{"compound": "CaLa9Y2", "space_group": "P4/mmm", "method": "r²SCAN", "remark": "metallic, and in good metals electrons carry most of the heat", "bulk-to-shear modulus ratio": 1.30, "longitudinal sound velocity vL [km/s]": 3.11, "transverse speed of sound [km/s]": 1.92, "mean sound speed [km/s]": 2.11, "Debye temperature (ΘD) [K]": 186, "κ_min [W m⁻¹ K⁻¹]": 0.34}